[r2SCAN+rVV10] TlAgTe (012) in Pnma, No. 62 (remark: perhaps lowered by a distortion): surface energy γ = 0.45 J/m2
[r2SCAN, with independent particles] Ti3InN in Pm-3m, No. 221: thin-film extinction coefficient (k) at λ = 365 nm = 2.52, n (film, λ = 365 nm) = 2.20
[DFT-PBEsol] Cu2In3Ga in P-4m2: bulk modulus B_0 = 74 GPa
[r2SCAN+rVV10] defect chalcopyrite HgIn2Te4: calculated Kane energy at the minimum direct band gap = 7.02 eV, calculated energy of the absorption threshold above the fundamental gap = 0.11 eV